First-principles data

Formula, Symmetry, Functional, Result
Ti2Ni2K2O7(10-11), P-31m, r2SCAN+U, specific surface energy 0.6 J/m2
ZnAuRh, P4/nmm, r²SCAN, ΔH_f -0.2 eV atom⁻¹
ThYAsO2, C2/m, HSE, calculated minimum direct energy gap 1.59 eV
Pd3SnGeSb, Pnma, r²SCAN, magnetic moment 0.0 Bohr magnetons per atom